DFT results

CsSrH3 in Pm-3m by PBEsol => atomic volume 22.1 Å^3/atom